First-principles data

NpK₂RbCl₆ (space group P2₁/c), 237Np Mössbauer spectrum by r²SCAN => Np Mössbauer shift δ (w.r.t. NpAl$_2$) 30 mm/s
monoclinic Ag$_2$NpO$_4$ (space group C2/m, no. 12), 237Np Mössbauer parameters by r²SCAN => Np Mössbauer shift δ (w.r.t. NpAl$_2$) -52 mm/s
triclinic BaBeNpN$_3$ (space group P$\bar{1}$, no. 2), 237Np Mössbauer parameters by r²SCAN => Np Mössbauer shift δ (w.r.t. NpAl$_2$) -28 mm/s
monoclinic Na$_3$Cr$_2$NpSe$_6$ (space group C2/m, no. 12), 237Np Mössbauer parameters by r²SCAN => Np Mössbauer shift δ (w.r.t. NpAl$_2$) 14 mm/s
trigonal CoPtNpO$_6$ (space group P$\bar{3}$1c, no. 163), 237Np Mössbauer parameters by r²SCAN => Np Mössbauer shift δ (w.r.t. NpAl$_2$) -57 mm/s
monoclinic Tl$_3$Pb$_2$NpTe$_6$ (space group C2/m, no. 12), 237Np Mössbauer parameters by r2SCAN+rVV10 => Np Mössbauer shift δ (w.r.t. NpAl$_2$) 2 mm/s
trigonal Cs$_3$Ag$_2$NpBr$_9$ (space group P$\bar{3}$m1, no. 164), 237Np Mössbauer parameters by r²SCAN => Np Mössbauer shift δ (w.r.t. NpAl$_2$) 2 mm/s
orthorhombic NpCoGe$_2$ (space group Cmcm, no. 63), 237Np Mössbauer parameters by r²SCAN => Np Mössbauer shift δ (w.r.t. NpAl$_2$) 17 mm/s
monoclinic Na$_2$MnNp$_2$S$_6$ (space group C2/m, no. 12), 237Np Mössbauer parameters by r²SCAN => Np Mössbauer shift δ (w.r.t. NpAl$_2$) -4 mm/s
triclinic Cs$_5$Np$_2$F$_{12}$ (space group P$\bar{1}$, no. 2), 237Np Mössbauer parameters by r²SCAN => Np Mössbauer shift δ (w.r.t. NpAl$_2$) 15 mm/s
trigonal TlAgNpCl$_6$ (space group P$\bar{3}$1c, no. 163), 237Np Mössbauer parameters by r²SCAN => Np Mössbauer shift δ (w.r.t. NpAl$_2$) -4 mm/s
monoclinic K$_2$NpSnS$_4$ (space group P2/m, no. 10), 237Np Mössbauer parameters by r2SCAN+rVV10 => Np Mössbauer shift δ (w.r.t. NpAl$_2$) -1 mm/s